First-principles data

| Formula | Case | Theory | Remark | Areal density of Zr(film)–Ir(electrode) contacts [per nm²] | d_min(Zr_film–Ir_electrode) [Å] | Mean contact distance d(Zr_film–Ir_electrode) [Å] |
|---|---|---|---|---|---|---|
| monoclinic P21/c Hf0.5Zr0.5O2 (001) sandwiched between O-terminated IrO2(100) electrodes under short-circuit conditions | 8 cation planes thick, ordered alloy, clamped to the polar phase's lattice, twofold axis a along the polar phase's long axis, rutile IrO2 strained to fit the film, abrupt single-domain model, at the wider of its two interfaces | r²SCAN+rVV10 | not checked against measurements; the film reconstructed here | 6.3 | 2.94 | 3.35 |